DFT results

monoclinic PdNiSi2 (001) surface (space group P21/m), 11.7-Å-thick slab by PBEsol => E_vac − EF 4.61 eV
orthorhombic NiSi (010) surface (space group Pmmn), 13.1-Å-thick slab by LDA => E_vac − EF 4.96 eV [expt.: NiSi (Pnma): work function = 4.82 eV]
Fe3Ga, thin film exposing the (111) face, thickness ≈ 8 Å, Mn substituted for the outermost Fe by LDA => E_vac − EF 4.54 eV
Hg2AsI (space group R3m), sheet, 3 layers by LDA (remark: doubtful) => E_vac − EF 4.08 eV
Ni2PdSb4 (space group C2/m), (001) surface, 5.3 Å film by PBEsol => E_vac − EF 4.39 eV
cubic SrB6 (110) surface (space group Pm-3m), 11.9-Å-thick slab by r²SCAN => E_vac − EF 4.88 eV [expt.: SrB6 (Pm-3m): work function = 2.7 eV (effective Richardson value, thermionic emission)]
Sn3CGe2 (space group P3m1), (11-20) surface, 6.1 Å film by PBEsol => E_vac − EF 4.46 eV
ThGe2, (001) film, about 10 Å thick by LDA => E_vac − EF 3.78 eV
orthorhombic Fe2Ni3 (001) surface (space group Immm), 12.6-Å-thick slab by LDA => E_vac − EF 4.49 eV
monoclinic ordered W0.5Mo0.5STe (space group Cm), 2D sheet, 2 ML by r2SCAN+D3(BJ) (remark: doubtful) => E_vac − EF 3.29 eV
LiZn, thin film exposing the (111) face, roughly 14 angstroms thick by PBE => E_vac − EF 4.07 eV
B20 OsSi (001) surface, 4.8-Å-thick slab by PBEsol => E_vac − EF 5.06 eV